First-principles data

According to PBEsol, MnFe (11-20) (P-6m2) (4.9-Å-thick slab) (remark: doubtful) has a mean nearest-neighbour distance of 2.351 Å, a vertical distance between the film's topmost and bottommost nuclei of 3.666 Å and a shortest interatomic contact of 2.331 Å. According to PBEsol, Sn2PbMg2Se2Te3 (Immm) has a volume per atom of 27.7 Å^3/atom.